First-principles data

Compound, Space group, Case, Method, ΔH_f [eV atom⁻¹], experimental value
V3Mn3B2C, P-62m, -, PBE, -0.53, -
MnCoP, F-43m, -, PBE, -0.34, -
Rb2CuInCl6, Cmc21, no spin, r2SCAN+rVV10, -1.66, -
iron carbonate, C2/c, -, r2SCAN+U, -1.61, "FeCO3 (siderite, R-3c): formation enthalpy = -753.8 kJ/mol (298 K)"
CuAlSi2N4, I-4, -, HSEsol, -1.11, -
CaPtO3, P6322, -, HSE06, -1.57, -
ordered ReTe0.5Se1.5, P-1, -, r2SCAN+rVV10, -0.34, -
manganese(III) phosphate, C2/c, -, r²SCAN, -2.29, -
gallium phosphate, C2, -, r²SCAN, -2.28, "GaPO4 (trigonal, P3121): formation enthalpy = -1413 kJ/mol"
Mg3Hf2Nb2S8, Cm, -, r²SCAN, -1.53, -
SnSeS, P3m1, -, r²SCAN, -0.45, -
PaCCl3, P-1, -, r2SCAN+rVV10, -1.60, -